Relaxed structures from a DFT study of a Si vacancy near the interface of Al2O3 on 4H-SiC(0001)

They can include metastable forms and reference structures, such as a clean host or a free molecule. Learned potentials proposed many of the starting structures, and made any amorphous part.

A periodic cell (Al100C150H8O162Si149, charge -1, net moment 3 μB), relaxed in HSE06:
569
Lattice="10.6706 11.0892 0 -11.5242 11.0892 0 0.2194 0.2714 24.2736" pbc="T T T"
C -3.357 11.877 0.128
C 7.741 11.877 0.129
C -0.78 3.074 0.229
C -3.792 3.737 0.22
C -4.62 6.646 0.231
C 0.427 8.2 0.208
C -5.52 9.617 0.187
C 5.577 9.619 0.182
C -1.208 14.163 0.227
C -4.219 14.827 0.215
C -7.251 15.518 0.176
C 3.847 15.517 0.184
C -5.046 17.737 0.223
C 0.003 19.288 0.212
C -2.851 19.993 0.249
C 0.048 0.082 0.291
C -7.676 7.507 0.281
C 3.422 7.506 0.269
C -2.427 8.903 0.257
C -8.518 10.47 0.276
C 2.577 10.47 0.269
C -0.381 11.171 0.291
C -6.36 12.595 0.316
C 4.739 12.597 0.324
C 2.206 2.328 0.372
C 1.283 5.228 0.37
C -1.644 5.968 0.434
C 1.779 13.416 0.375
C 0.856 16.316 0.37
C -2.069 17.059 0.425
Si -2.498 2.511 0.801
Si -6.366 6.181 0.775
Si 4.731 6.183 0.771
Si -4.211 8.391 0.799
Si 6.889 8.392 0.792
Si -5.05 11.346 0.812
Si 6.049 11.343 0.814
Si -2.929 13.603 0.8
Si -5.927 14.349 0.848
Si 0.452 1.831 0.89
Si -3.373 5.439 0.912
Si 1.698 7.008 0.871
Si -7.185 9.201 0.909
Si 3.909 9.2 0.901
Si -10.231 9.891 0.889
Si 0.865 9.89 0.888
Si -2.106 10.672 0.862
Si 8.993 10.671 0.861
Si 0.022 12.92 0.889
Si 5.173 14.348 0.853
Si -3.8 16.531 0.906
Si 1.269 18.094 0.873
Si 2.629 4.046 1.006
Si -1.19 7.691 0.996
Si 3.054 12.15 0.989
Si -8.042 12.153 0.989
Si 2.2 15.134 1.007
Si -1.619 18.78 0.993
Si -0.395 4.732 1.064
Si -0.827 15.821 1.06
C -2.503 2.513 2.73
C -6.367 6.216 2.71
C 4.731 6.22 2.703
C -4.197 8.43 2.717
C 6.906 8.431 2.701
C -5.063 11.378 2.728
C 6.035 11.375 2.73
C -2.934 13.605 2.729
C -5.931 14.349 2.742
C 0.487 1.797 2.781
C 2.616 4.016 2.843
C -3.37 5.462 2.795
C 1.746 6.964 2.768
C -1.221 7.699 2.847
C -7.213 9.196 2.781
C 3.876 9.201 2.764
C -10.188 9.917 2.778
C 0.906 9.919 2.777
C -2.083 10.661 2.758
C 9.017 10.66 2.757
C -8.058 12.138 2.831
C 3.038 12.14 2.831
C 0.056 12.886 2.781
C 5.17 14.35 2.756
C -3.796 16.557 2.781
C 1.318 18.048 2.777
C -1.648 18.788 2.845
C -0.381 4.734 2.892
C 2.184 15.107 2.851
C -0.813 15.823 2.888
Si -1.231 1.294 3.397
Si -2.102 4.226 3.438
Si -5.084 4.987 3.392
Si 3.052 5.756 3.432
Si -2.941 7.196 3.411
Si -5.917 7.94 3.361
Si 5.18 7.941 3.357
Si -8.917 8.684 3.413
Si 2.183 8.682 3.412
Si -0.804 9.434 3.421
Si 7.31 10.147 3.382
Si -3.788 10.155 3.38
Si -6.76 10.904 3.417
Si 4.336 10.896 3.419
Si -9.773 11.64 3.421
Si 1.322 11.639 3.421
Si -1.665 12.387 3.397
Si -4.644 13.115 3.371
Si 6.46 13.105 3.37
Si -7.615 13.875 3.437
Si 3.48 13.869 3.438
Si -2.541 15.322 3.439
Si -5.516 16.083 3.395
Si 2.614 16.841 3.418
Si -3.374 18.285 3.407
Si -1.231 20.522 3.42
Si 0.915 3.506 3.47
Si 0.065 6.473 3.469
Si 0.476 14.593 3.464
Si -0.373 17.56 3.464
C 5.213 8.102 5.199
C -5.399 15.972 5.23
C -1.229 1.294 5.296
C 0.909 3.493 5.342
C -2.092 4.238 5.321
C 2.906 5.699 5.263
C 0.046 6.474 5.342
C -2.946 7.203 5.301
C -5.924 7.941 5.27
C -8.912 8.68 5.305
C 2.179 8.686 5.303
C -0.805 9.436 5.307
C -3.791 10.151 5.279
C 7.318 10.158 5.282
C -6.775 10.896 5.302
C 4.315 10.909 5.304
C -9.768 11.635 5.308
C 1.326 11.641 5.308
C -1.66 12.386 5.296
C -4.648 13.099 5.278
C 6.453 13.11 5.276
C -7.627 13.853 5.318
C 3.472 13.865 5.319
C 0.485 14.593 5.337
C -2.511 15.331 5.323
C 5.591 16.079 5.289
C 2.615 16.826 5.31
C -0.369 17.556 5.338
C -3.363 18.295 5.298
C -1.226 20.521 5.306
Si 0.478 1.776 5.938
Si 2.634 4.015 5.943
Si -0.372 4.738 5.944
Si -3.369 5.479 5.923
Si -1.237 7.707 5.928
Si -4.223 8.434 5.917
Si 6.871 8.421 5.919
Si -7.202 9.172 5.921
Si 3.892 9.159 5.923
Si 0.906 9.912 5.93
Si -2.09 10.661 5.918
Si 9.011 10.659 5.918
Si -5.068 11.384 5.913
Si 6.028 11.379 5.91
Si -8.058 12.132 5.925
Si 3.037 12.134 5.925
Si 0.048 12.868 5.936
Si -2.954 13.611 5.924
Si 8.152 13.603 5.926
Si -5.924 14.361 5.923
Si 5.185 14.351 5.918
Si 2.192 15.097 5.938
Si -0.806 15.826 5.945
Si -3.812 16.579 5.927
Si 4.323 17.313 5.923
Si 1.335 18.048 5.945
Si -1.662 18.793 5.926
Si 0.48 21.001 5.931
Si 1.776 6.962 5.951
C 0.482 1.772 7.821
C 2.615 3.997 7.827
C -0.377 4.736 7.827
C -3.36 5.486 7.805
C 1.754 6.954 7.834
C -1.235 7.709 7.806
C -4.227 8.435 7.805
C 6.875 8.436 7.807
C -7.208 9.173 7.816
C 3.887 9.177 7.818
C 0.908 9.906 7.816
C -2.092 10.661 7.803
C 9.009 10.658 7.804
C -5.078 11.381 7.8
C 6.02 11.382 7.799
C -8.059 12.13 7.809
C 3.037 12.135 7.809
C 0.053 12.866 7.82
C -2.954 13.608 7.815
C 8.147 13.605 7.815
C -5.913 14.352 7.81
C 5.188 14.357 7.806
C 2.191 15.092 7.823
C -0.804 15.825 7.827
C -3.784 16.577 7.808
C 4.323 17.312 7.813
C 1.335 18.039 7.828
C -1.658 18.796 7.805
C 0.484 20.992 7.815
C 4.746 6.222 7.989
Si -0.811 3.002 8.432
Si -1.655 5.987 8.441
Si 3.462 7.451 8.447
Si -2.521 8.933 8.436
Si 8.575 8.931 8.435
Si -8.486 10.414 8.45
Si 2.612 10.413 8.449
Si -0.375 11.133 8.431
Si -3.386 11.88 8.436
Si 7.713 11.876 8.436
Si -6.346 12.629 8.422
Si 4.751 12.626 8.42
Si -9.331 13.366 8.446
Si 1.766 13.366 8.445
Si -1.243 14.092 8.433
Si -7.197 15.582 8.431
Si 3.903 15.584 8.436
Si -2.086 17.076 8.442
Si -5.064 17.798 8.446
Si 0.047 19.266 8.449
Si -0.801 22.22 8.432
Si 1.336 5.226 8.458
Si -4.636 6.709 8.451
Si 0.474 8.178 8.45
Si -5.501 9.661 8.457
Si 5.595 9.656 8.455
Si -4.215 14.871 8.451
Si 6.89 14.866 8.452
Si 0.904 16.313 8.458
Si 3.039 18.539 8.452
C -0.826 2.987 10.313
C -1.64 6.005 10.314
C -4.631 6.705 10.336
C 0.479 8.168 10.346
C -2.528 8.941 10.314
C 8.574 8.94 10.315
C -0.371 11.119 10.314
C -3.409 11.872 10.333
C 7.691 11.872 10.334
C -6.347 12.639 10.296
C 4.751 12.643 10.293
C -1.255 14.077 10.313
C -7.197 15.565 10.343
C 3.905 15.578 10.331
C -2.063 17.093 10.315
C -5.046 17.795 10.35
C 3.029 18.533 10.349
C 0.058 19.254 10.343
C -0.796 22.205 10.315
C 1.329 5.206 10.368
C 3.445 7.454 10.361
C -5.514 9.653 10.363
C 5.585 9.654 10.367
C -8.488 10.426 10.356
C 2.608 10.431 10.357
C -9.327 13.368 10.358
C 1.771 13.373 10.356
C -4.2 14.89 10.371
C 6.9 14.889 10.369
C 0.904 16.296 10.363
Si 0.474 1.761 10.895
Si 2.629 4.003 10.946
Si -0.408 4.727 10.937
Si 4.762 6.219 10.924
Si 0.906 9.885 10.948
Si -2.101 10.659 10.9
Si 8.998 10.656 10.9
Si 0.045 12.853 10.895
Si -2.972 13.594 10.893
Si 8.13 13.592 10.892
Si -5.9 14.356 10.916
Si 5.2 14.356 10.912
Si 2.202 15.095 10.941
Si -0.834 15.816 10.936
Si 4.338 17.31 10.938
Si 0.48 20.972 10.947
Si -3.309 5.546 11.03
Si 1.752 6.924 10.967
Si -1.242 7.728 10.956
Si -4.224 8.422 10.992
Si 6.876 8.42 10.997
Si -7.222 9.166 10.953
Si 3.874 9.168 10.956
Si -5.124 11.382 10.975
Si 5.976 11.382 10.975
Si -8.034 12.158 10.956
Si 3.063 12.16 10.954
Si -3.734 16.634 11.034
Si 1.326 18.011 10.963
Si -1.667 18.815 10.955
H 0.491 1.713 12.371
H 4.727 6.192 12.419
H 0.069 12.806 12.37
H 4.308 17.282 12.428
O -0.528 4.658 12.519
O -2.023 10.739 12.535
O 9.077 10.736 12.536
O -0.939 15.749 12.52
O 2.782 4.018 12.632
O 1.827 6.876 12.634
O -1.354 7.907 12.61
O -4.188 8.287 12.591
O 6.92 8.289 12.597
O -7.351 9.256 12.607
O 3.748 9.269 12.611
O 0.886 9.692 12.595
O -5.352 11.425 12.605
O 5.748 11.443 12.607
O -7.887 12.252 12.636
O 3.21 12.259 12.634
O -3.087 13.529 12.558
O 8.014 13.53 12.557
O -5.899 14.281 12.592
O 5.196 14.287 12.586
O 2.363 15.114 12.624
O 1.411 17.965 12.627
O -1.773 18.992 12.61
O 0.461 20.775 12.593
O -3.1 5.718 12.659
O -3.504 16.791 12.668
Al -2.984 7.43 13.546
Al -6.856 10.833 13.468
Al 4.241 10.84 13.47
Al -7.485 14.011 13.545
Al 3.612 14.01 13.543
Al -3.403 18.517 13.55
Al -1.733 4.091 13.658
Al 2.014 8.496 13.663
Al -0.943 9.447 13.678
Al -1.967 12.144 13.739
Al 9.137 12.133 13.742
Al 6.483 13.45 13.743
Al -2.165 15.203 13.651
Al 1.591 19.583 13.662
Al -1.361 20.529 13.678
Al -4.613 13.461 13.751
Al 2.554 5.425 13.924
Al 2.125 16.511 13.926
O -0.768 2.611 14.137
O -1.203 13.713 14.134
O -0.638 11.124 14.413
O 10.468 11.117 14.412
O -3.353 3.772 14.582
O -2.401 8.908 14.612
O -8.377 10.139 14.596
O 2.717 10.143 14.6
O -3.57 12.123 14.6
O 7.532 12.118 14.599
O -6.381 13.056 14.637
O 4.717 13.055 14.633
O -3.779 14.867 14.587
O -2.818 19.993 14.615
O 3.937 4.401 14.727
O 2.874 7.088 14.724
O 3.509 15.487 14.725
O 2.448 18.173 14.722
O 0.478 8.8 14.773
O 0.056 19.882 14.772
Al -10.018 11.027 14.874
Al 1.073 11.028 14.872
O -9.512 12.741 14.899
O 1.579 12.742 14.893
O 1.27 4.542 14.957
O 0.842 15.632 14.956
Al 0.706 2.79 15.059
O -1.324 5.21 15.053
O -5.957 10.484 15.141
O 5.138 10.491 15.144
Al 0.272 13.88 15.055
O -1.751 16.313 15.05
O -3.458 6.82 15.236
O -3.888 17.912 15.238
Al -3.13 5.138 15.715
Al -3.558 16.232 15.718
Al -4.417 11.191 15.778
Al 6.683 11.191 15.779
Al 0.147 5.482 15.976
Al -0.281 16.573 15.975
Al -7.283 9.622 16.064
Al 3.811 9.624 16.065
Al -2.947 8.386 16.216
Al -6.787 12.466 16.238
Al 4.313 12.462 16.236
Al -3.372 19.475 16.217
Al -7.087 15.48 16.415
Al 4.011 15.477 16.412
Al 2.833 7.166 16.479
Al 2.408 18.254 16.478
O -0.142 2.394 16.642
O 0.965 6.896 16.607
Al 0.369 8.625 16.598
O -10.522 10.668 16.627
O 0.572 10.671 16.627
O -0.575 13.485 16.64
O 0.542 17.983 16.61
Al -0.055 19.712 16.598
O -6.573 8.012 16.824
O 4.521 8.014 16.825
O -8.792 8.884 16.846
O 2.302 8.885 16.85
O -5.303 15.466 16.762
O 5.796 15.464 16.759
O -3.735 10.018 16.892
O 7.364 10.019 16.892
O -5.129 12.476 16.894
O 5.97 12.476 16.893
O -7.633 11.124 17.027
O 3.463 11.126 17.03
O -7.481 13.861 17.134
O 3.618 13.859 17.13
O -1.395 8.463 17.153
O -1.82 19.55 17.155
O -2.212 5.07 17.317
O 3.246 5.537 17.263
O -2.636 16.163 17.317
O 2.822 16.624 17.261
Al 0.231 0.944 17.563
O 0.347 4.709 17.636
Al -0.2 12.035 17.561
O -0.079 15.797 17.634
O -3.81 7.451 17.711
Al -4.681 14.04 17.697
Al 6.418 14.04 17.696
O -4.238 18.543 17.711
Al -1.06 3.573 17.755
Al -1.489 14.664 17.754
Al -9.181 10.438 17.859
Al 1.912 10.443 17.859
O -3 13.725 18.093
O 8.1 13.723 18.092
Al -5.472 7.785 18.202
Al 5.623 7.786 18.203
Al 1.879 5.166 18.417
Al -2.464 6.479 18.359
O -9.685 12.181 18.383
O 1.409 12.187 18.381
Al 1.453 16.255 18.413
Al -2.888 17.573 18.359
O -1.449 11.235 18.54
O 9.651 11.233 18.54
O 0.578 9.062 18.629
Al -8.251 13.195 18.575
Al 2.847 13.195 18.571
O 0.154 20.152 18.628
Al -3.969 10.315 18.68
Al 7.126 10.315 18.68
O -5.55 9.484 18.89
O 5.545 9.487 18.886
Al -1.201 9.065 18.98
Al -1.625 20.16 18.982
O -0.47 2.624 19.241
O 2.371 3.55 19.203
O -0.899 13.716 19.241
O 1.946 14.64 19.2
O -8.396 9.986 19.347
O -1.285 7.238 19.421
O 2.693 9.997 19.351
Al -2.38 12.555 19.401
Al 8.72 12.552 19.401
O -5.367 14.553 19.364
O 5.732 14.552 19.364
O -1.708 18.329 19.422
O -5.74 6.463 19.517
O 5.356 6.464 19.516
O -4.155 11.902 19.546
O 6.944 11.902 19.547
O -6.927 12.275 19.483
O 4.17 12.277 19.482
O -2.905 9.306 19.614
O 8.19 9.306 19.612
O 1.693 6.43 19.685
Al -6.789 10.466 19.677
Al 4.305 10.466 19.676
O 1.269 17.517 19.683
O -2.97 5.515 19.766
Al 1.78 8.42 19.841
O -3.396 16.607 19.763
Al 1.352 19.508 19.844
Al -5.053 16.211 19.948
Al -4.626 5.119 19.95
Al 1.006 2.838 20.122
Al 0.581 13.927 20.118
Al -5.615 13.145 20.46
Al 5.485 13.143 20.459
O -7.726 8.121 20.621
O 3.379 8.129 20.606
Al -1.673 6.292 20.927
Al -2.097 17.381 20.926
O -0.892 9.702 20.963
O -1.318 20.793 20.953
Al -6.671 6.888 21.067
Al 4.424 6.893 21.069
O -10.011 12.457 21.051
O 1.084 12.46 21.052
O 0.676 4.179 21.2
O -1.915 12.248 21.204
O 9.185 12.247 21.204
O 0.254 15.267 21.2
Al 1.502 5.81 21.432
Al -2.582 9.191 21.416
Al 8.518 9.19 21.413
O -6.59 10.318 21.441
O 4.51 10.322 21.439
Al 1.079 16.897 21.43
O 1.367 9.08 21.525
Al -0.379 11.355 21.502
Al 10.722 11.352 21.502
O 0.939 20.18 21.527
O 3.42 5.47 21.606
O -7.11 13.643 21.611
O 3.989 13.644 21.613
O 2.997 16.557 21.61
O -0.08 6.843 21.734
O -2.821 7.402 21.713
O -0.5 17.933 21.732
O -3.243 18.492 21.712
O -4.651 5.147 21.785
O -4.323 13.43 21.79
O 6.775 13.429 21.792
O -5.076 16.238 21.782
O -5.371 7.872 21.861
O 5.73 7.877 21.853
O -1.854 4.697 22.019
Al 3.025 9.329 22.045
O -3.836 10.359 21.971
O 7.266 10.359 21.969
O -2.278 15.786 22.014
Al -8.073 9.327 22.052
Al -8.545 12.531 22.139
Al 2.551 12.533 22.137
Al -3.272 12.032 22.387
Al 7.828 12.031 22.388
Al -3.442 3.957 22.528
Al -0.01 8.524 22.536
Al -5.35 9.592 22.498
Al 5.75 9.593 22.494
Al -3.868 15.048 22.525
Al -0.434 19.611 22.538
Al -4.212 6.784 22.578
Al -7.588 15.154 22.627
Al 3.512 15.152 22.63
Al -4.638 17.875 22.573
Al -0.26 4.219 22.748
Al -0.687 15.308 22.745
O -8.34 10.96 23.047
O 2.751 10.962 23.04
O 3.532 8.049 23.129
O -7.566 8.053 23.144
O -1.743 9.143 23.131
O -2.16 20.235 23.125
O 2.605 2.815 23.189
O 1.223 5.265 23.229
O -11.14 11.437 23.151
O -0.048 11.438 23.152
O 2.181 13.905 23.193
O 0.799 16.354 23.23
H -6.167 12.855 23.497
H 4.934 12.863 23.504
H -1.373 6.286 23.62
H -1.792 17.379 23.612
